indium monotelluride (InTe) (space group P6₃/mmc, #194) (under uniaxial strain of +1.5% in the [112̄0] direction) was studied in PET-OMAD-S+D3(BJ) (machine-learned potential), where its energy relative to the unstrained cell equals 0.894 meV/atom and its uniaxial stress, positive in tension equals 0.579 GPa.
SnSi4C5 (space group R3m) (-1.5% uniaxial strain along [11-20]) was studied in PET-OMat-S (machine-learned potential), where its energy relative to the unstrained cell equals 3.074 meV/atom and its uniaxial stress, positive in tension equals -5.733 GPa.
BaYMn₂O₅ (space group P4/mmm, #123) (under uniaxial strain of +2.4% in the [001] direction) was studied in PET-OMat-S (machine-learned potential) (remark: not the ground state), where its energy relative to the unstrained cell equals 3.365 meV/atom and its uniaxial stress, positive in tension equals 3.143 GPa.
CdTiPAs (space group R3m, #160) (+2% (0001) biaxial strain, out-of-plane dimension fixed) was studied in DFT (PBEsol), where its energy relative to the unstrained cell equals 8.378 meV/atom and its mean in-plane stress, positive in tension equals 3.011 GPa.
cubic perovskite cesium cadmium chloride (-1.5% biaxial strain parallel to (001)) was studied in DFT (PBEsol), where its energy relative to the unstrained cell equals 3.145 meV/atom and its mean in-plane stress, positive in tension equals -1.182 GPa.
Y2C2N4O (space group C2/c) (-0.5% biaxial strain in the (001) plane) was studied in MACE-MPA-0 (machine-learned potential), where its energy relative to the unstrained cell equals 0.428 meV/atom and its mean in-plane stress, positive in tension equals -1.090 GPa.
CLYC (CLYC) (under uniaxial strain of -1% in the [110] direction) was studied in DFT (PBEsol), where its energy relative to the unstrained cell equals 0.291 meV/atom and its uniaxial stress, positive in tension equals -0.341 GPa.
Within MACE-MPA-0+D3(BJ) (machine-learned potential), ordered In₀.₅Ga₀.₅S (space group P6̄m2, #187) (+3% biaxial strain parallel to (0001)) is found to have an energy relative to the unstrained cell of 13.80 meV/atom and a mean in-plane stress, positive in tension of 2.851 GPa.